Task: estimate the r2SCAN+rVV10 result for (H₃O)₂SnCl₆·8H₂O [P2₁/c].
Answer: first-neighbor distance r(O–H) 0.97 Å, first-neighbor distance r(H–Cl) 2.21 Å and first-neighbor distance r(Sn–Cl) 2.43 Å

Task: estimate the r2SCAN+rVV10 result for KPbGaTe₃ [Cmcm].
Answer: first-neighbor distance r(Ga–Te) 2.59 Å, first-neighbor distance r(Pb–Te) 3.18 Å and first-neighbor distance r(K–Te) 3.57 Å